Computed values

1. Co2Ni5Pd2, film with its surfaces parallel to the (100) planes, ~10 Å thick, indexed on the ordered crystal's axes, outermost Co replaced by Pt: HSE06 theoretical band gap 0.0 eV
2. Ca2PbBr6 [P-31m]: HSE12 theoretical band gap 4.8 eV
3. CuOSeY [P4/nmm], (100) slab, 3.8 Å thick film: HSE06 theoretical band gap 2.0 eV [experiment: bulk CuOSeY (P4/nmm): optical gap 2.58 eV (polycrystal, bulk sample)]
4. CdCs2K2P2 [R-3m], (11-20) slab, 8.6 Å thick film: r2SCAN theoretical band gap 0.7 eV
5. Cu2HgS2Se2Si [Fmm2], (110) slab, 11.1 Å thick film: HSE06 theoretical band gap 0.9 eV
6. CoSn4 [Ccce], (110) slab, 8.2 Å thick film: HSE06 theoretical band gap 0.0 eV
7. TaNb3Co8 [Imm2]: r2SCAN theoretical band gap 0.0 eV
8. Au3Mg2PdZn10 [Cm]: HSE12s+SOC theoretical band gap 0.0 eV
9. ZrAuGa, (110) film, about 13 Å thick, with Tl for the outermost Ga: PBEsol theoretical band gap 0.0 eV
10. Ir2PdSi2 [P4/mbm], (100) slab, 10.5 Å thick film: HSEsol+SOC theoretical band gap 0.0 eV
11. C4NiSc3 [Immm], (100) slab, 8.5 Å thick film: HSE06 theoretical band gap 0.0 eV [experiment: bulk C4NiSc3 (Immm): band gap 0 eV (a metal, no gap)]
12. double perovskite BiLuO6Sr2, (010) slab, 8.9 Å thick film: HSE06 theoretical band gap 2.4 eV
13. CaFe2PSi, film with its surfaces parallel to the (100) planes, film thickness ~8 Å: HSE06 theoretical band gap 0.0 eV
14. CdS3Zn2 [Cc], (010) slab, 11.7 Å thick film: HSE06 theoretical band gap 3.1 eV
15. Fe3Ga2Si4 [Cmcm]: optPBE-vdW theoretical band gap 0.0 eV
16. CoFe, (110) film, about 8 Å thick, with Ru for the outermost Fe: PBEsol theoretical band gap 0.0 eV